crystal  case  method  remark  ΔE_a,app (covered − clean), with gas-phase reference states [eV]
CH3CH2OH* → CH3CH2O* + H* on Ru(0001) precovered with 2.0 CH2CHCHCH2/nm²  A = 1.02 nm²  r²SCAN+rVV10//rev-vdW-DF2  the same calculation in rev-vdW-DF2 missed its lab check on clean surfaces' barriers; it binds differently on the clean surface  0.07
reaction Rh(MeCp)(chd)* → Rh(MeCp)* + chd* on Rh(111) precovered with 7.6 O per nm²  1.57 nm² cell, chd: 1,3-cyclohexadiene  optB88-vdW//rev-vdW-DF2  the same calculation in rev-vdW-DF2 missed its lab check on clean surfaces' barriers; the layer has a lower arrangement that the search missed; the search may have missed a lower arrangement of the layer; DFT didn't follow the whole path; it binds differently on the clean surface; the clean surface's value is doubtful  -0.34
transfer of one nitrogen atom from N2O* to the surface, leaving NO*, on Mo(110) initially covered with 2.3 EtCp groups/nm²  A = 1.75 nm²  r²SCAN+rVV10//rev-vdW-DF2  the same calculation in rev-vdW-DF2 missed its lab check on clean surfaces' barriers; the clean surface's cell may differ in width; the clean surface's value is doubtful  -0.26